First-principles data

compound  space group  functional  B0 [GPa]
AlAsS  P213  r2SCAN+rVV10  89